DFT results

## amorphous InGaZnO4, O atom (bonded to 2 In, 1 Ga and 1 Zn; 3.57 Å from the defect) at an O vacancy (charge 0; the missing O was bonded to 3 In and 1 Ga; nearest metals In at 1.8 Å, In at 2.0 Å, In at 2.2 Å, Ga at 2.4 Å and Ga at 3.3 Å)
HSE06 on r2SCAN geometries results
remark: such values missed their lab check; a learned potential made the glass
¹⁷O NMR quadrupolar coupling parameter C_Q: -3.33 MHz

## HfN (Fm-3m), migration of the Mo interstitial
HSE06 on r2SCAN geometries results
remark: not checked against measurements; a hybrid on so coarse a k-mesh is unreliable in a metal
E_m (3D): 1.62 eV

## N at a (11-21)[1-100] STGB in hcp Ru, boundary loaded with 1.19 solute atoms per nm²
r2SCAN results
remark: this method missed its lab check
segregation energy at the most favorable segregation site, referenced to the lowest-energy bulk Ru site (negative means segregation is favorable): -0.55 eV

## a-InZnO (In:Zn = 1:1), In atom (bonded to 5 O; 2.85 Å from the defect) at interstitial H (charge +1; as a hydroxyl; nearest metals In at 2.6 Å, In at 2.6 Å, In at 2.7 Å, In at 2.8 Å and In at 2.8 Å)
HSE06 on r2SCAN geometries results
remark: such values missed their lab check, which had only other elements; a learned potential made the glass; includes a lasting rearrangement of the glass
¹¹⁵In quadrupole coupling C_Q (eQV_zz/h): -299 MHz

## N occupying the oxygen site in amorphous 2:1:3 In-Ga-Zn oxide, charge +1, as N bonded to an O, with O bonded to Zn at 1.92 Å, In at 2.36 Å, and N bonded to Zn at 2.05 Å, In at 2.10 Å, In at 2.17 Å
r2SCAN results
remark: a learned potential made the glass
r(O–N): 1.517 Å
maximum harmonic wavenumber ν̃_max of the defect atoms, host held fixed: 767 cm-1
Bader charge on that O atom: -0.89 e
Bader charge on that N atom: -0.90 e

## polar orthorhombic HfO2 (Pca21), Ag in an interstitial position (Ag_i), lowest-energy state along the hop path
PBEsol results
remark: a rival form or path lies close; not checked against measurements
relaxation volume ΔV_rel of the 0 charge state: 17.0 Å³

## C6H6 adsorbed on Mo(111), surface cell area 1.55 nm²
r2SCAN+rVV10//rev-vdW-DF2 results
remark: not checked against measurements
mean adsorption energy per adsorbate at 0.6 per nm² (negative values mean binding): -2.24 eV
mean adsorption energy per adsorbate at 1.3 per nm² (negative values mean binding): -2.30 eV
mean adsorption energy per adsorbate at 1.9 per nm² (negative values mean binding): -2.36 eV
mean adsorption energy per adsorbate at 2.6 per nm² (negative values mean binding): -1.89 eV

## TiN(111), with a full layer of O in the places of the next N, band of the antisymmetric Ti-O stretch of O bonded to three Ti (22 modes per cell), cell area 0.9 nm²
r2SCAN+rVV10 results
remark: such values missed their lab check in r2SCAN+rVV10; an idealized termination; less sure, as it couples to atoms that were held
harmonic vibrational frequency of the band's lowest mode: 371 cm-1
maximum harmonic wavenumber among the band's modes: 461 cm-1

## cubic Sc2O3, migration of the B_Sc–V_Sc pair, path: the lowest for long-range travel, charge -3
PBEsol results
remark: not checked against measurements
activation barrier for hopping: 2.61 eV

## fcc Ir (Fm-3m), Pt migration by the vacancy mechanism, path: the lowest for long-range travel, on Ir's site, paired with a vacancy of Ir
PBEsol results
remark: a rival form or path lies close; this method missed its lab check
activation energy for migration under hydrostatic strain, volume change -1.5%: 2.939 eV
activation energy for migration under hydrostatic strain, volume change +1.5%: 2.696 eV
diffusion barrier with -2% equibiaxial strain applied in the (111) plane (most favourable orientation): 2.930 eV
diffusion barrier with +2% equibiaxial strain applied in the (111) plane (most favourable orientation): 2.476 eV
migration energy at -1% strain under uniaxial stress along [100], most favorable orientation: 2.760 eV
migration energy at +1% strain under uniaxial stress along [100], most favorable orientation: 2.625 eV

## gaseous MgCp2, name: bis(cyclopentadienyl)magnesium
ωB97M-V//ωB97X-D3(BJ) results
remark: the ion is at best metastable
Mg 3s contribution to the orbital occupied by the extra electron at the optimized anion geometry: 77 %
C 2p contribution to the orbital occupied by the extra electron at the optimized anion geometry: 4 %
excess-electron orbital weight outside the occupied free-atom shells (relaxed anion): 16 %
r_rms (added-electron orbital, anion at its optimized geometry): 2.4 Å

## cubic diamond (C), Zn at a substitutional site (Zn_C), charge state +1, 3 unpaired electrons, free-carrier scattering neglected, defect concentration 1 × 10²⁰ cm⁻³
r2SCAN + T-matrix and Boltzmann transport results
remark: this method missed its lab check on dopants that give free carriers; leaves out scattering by the defect's spin or reorientation
κ_lat at 300 K with the defects modeled as pure mass disorder: 630 W m⁻¹ K⁻¹
lattice thermal conductivity κ_L at 300 K including only the force-constant perturbation of the defect: 848 W m⁻¹ K⁻¹

## 4H-SiC (P63mc), interstitial H next to interstitial H, 4H polytype, charge -1, spin 1/2, about C1 symmetry, nucleus: Si with 1 H at 1.81 Å and 4 C at 1.89 to 1.94 Å, 3.88 Å from the atom with the most spin
r2SCAN on HSE06 geometries results
remark: this charge is never the stable one; the isotropic part lacks core polarization
²⁹Si isotropic hyperfine coupling constant: -69.8 MHz
anisotropic ²⁹Si hyperfine constant b (A∥ = a + 2b): -4.64 MHz

## clean NiSi(010) surface (indexed in Pnma with b as the shortest axis), surface Ni atom (bonded to 4 Si, and to Cl of the adsorbate; 0.3 Å above the adsorbate-free surface's top heavy atom) beside intact adsorbed HfCl4, adsorption density 0.89 nm⁻²
r2SCAN+rVV10 results
remark: the thin slab distorts; the surface is metastable, as it has a lower form
length of the shortest nickel–silicon bond: 2.28 Å
Ni-Si bond length (max): 2.35 Å
Ni(surface)-Cl(adsorbate) bond distance: 2.39 Å

## gas-phase abstraction reaction of H atoms with IrF6 to give IrF5 and HF
ωB97X-D3(BJ) results
internuclear separation of the reacting Ir–F bond in the first reactant: 1.83 Å
BO_Mayer(Ir–F) of the reacting bond in reactant 1: 0.96
Hirshfeld atomic charge on iridium in reactant 1: 0.87 e

## initially bare bixbyite In2O3(111), after replacing 3.4 O per nm² by S, reaction O(surface) + H2S(g) → S(surface) + H2O(g), 1.78 nm² surface cell
RPBE//r2SCAN+rVV10 results
remark: not checked against measurements
mean reaction energy between zero coverage and this coverage: -1.01 eV
mean energy of reaction for raising the coverage from 1.7 per nm² to this value: -0.91 eV

## gas-phase dissociative ionization e⁻ + CoCp(OH2) → CoCp⁺ + H2O + 2 e⁻
r2SCAN-D4//ωB97X-D3(BJ) results
remark: not checked against measurements
minimum energy thermochemically required for the reaction at 0 K: 7.68 eV

## GaN(0001) surface with 3/4 ML OH and 1/4 ML H2O atop Ga, after substitution of Br for 2.9 OH per nm², 1.05 nm² surface cell
r2SCAN+rVV10 results
remark: a rebuilt layer, which a real surface needn't reach; the polar slab has an unscreened field; the starting surface has a lower form
number of back bonds broken in the simulation cell: 3

## a-SiC:H with 42 at.% H (modeled as Si40C44H60), reaction Si-Si + HF → Si-F + H-Si of one molecule with one Si-Si bond, at one 2.49 Å bond picked for a low product, with the attacked Si bonded to 1 H, 2 C and 1 Si, and the leaving Si to 3 C and 1 Si at angles of 98°, 107° and 135° to the bond
PBE0-D3(BJ) on r2SCAN+rVV10 geometries results
remark: not checked against measurements; the glass is a bond-switching model
E(pre-reaction complex) − E(empty glass) − E(free molecule): -0.24 eV

## reaction Ti(N(CH3)2)2(Cp)* → Ti(N(CH3)2)2* + (Cp)* on Al-terminated Al3Ti(110)
harmonic transition-state theory on r2SCAN+rVV10//rev-vdW-DF2 results
remark: the same calculation in rev-vdW-DF2 missed its lab check on barriers; may include the slab's own magnetism; the saddle has no imaginary mode on a rigid slab; a much lower path may exist; DFT didn't follow the whole path
log10 k_fwd (s⁻¹) at 200 °C: -5.0
log10 k_fwd (s⁻¹) at 300 °C: -1.6
log10 k_fwd (s⁻¹) at 400 °C: 0.7
300 °C reverse rate constant per site at unit coverages, log10(k/s⁻¹): -0.4

## gas-phase reaction ZrCl → Zr + Cl
a collision-limit estimate on PBE0-D3(BJ) results
remark: not checked against measurements; spin-orbit coupling is treated only roughly; a ground state's spin is unsure
log10 of the upper limit to the high-pressure-limit rate constant (s⁻¹) at 200 °C: -39.2
log10 of the upper limit to the high-pressure-limit rate constant (s⁻¹) at 300 °C: -29.8
log10 of the upper limit to the high-pressure-limit rate constant (s⁻¹) at 400 °C: -23.2

## an O vacancy near the interface of amorphous HfO2 on amorphous Al2O3, 4.1 Å into the amorphous HfO2 from interface 2, at a site bonded to 3 Hf
TASK results
remark: one site in one model; a lower structure may be missing; the same calculation in HSE06 missed its lab check
effective electron correlation energy, U_eff, of the defect in charge state +1: 0.15 eV

## amorphous indium gallium zinc oxide with an atomic ratio of In:Ga:Zn = 3:1:2, In atom (neighbours O at 2.11, 2.13, 2.30, 2.32 and 2.33 Å; H at 1.82 Å; nearest metal Zn at 3.03 Å; 1.82 Å from the defect) at an O vacancy holding two H (charge 0; as two H on metals; the missing O was bonded to 4 In; nearest metals In at 1.9 Å, In at 2.2 Å, In at 2.4 Å, In at 2.4 Å and Ga at 3.4 Å)
r2SCAN ΔSCF results
remark: not checked against measurements; a learned potential made the glass
In 3d binding energy relative to the average for indium in the defect-free film: 0.22 eV

## gas-phase reaction VO2Cl⁻ → VOCl + O⁻
ωB97M-V//ωB97X-D3(BJ) results
remark: not checked against measurements; unsure, as CCSD(T) disagrees
energy change on dissociation at 0 K: 6.66 eV